Computed values

F₆KRb₂Rh in Fm3̄m by r²SCAN -> nearest-neighbour Rh–F distance 1.98 Å, nearest-neighbour K–F distance 2.47 Å, nearest-neighbour Rb–F distance 3.16 Å
La2Fe25P12 in Pbam by r²SCAN -> nearest-neighbour Fe–P distance 2.18 Å, nearest-neighbour La–P distance 3.05 Å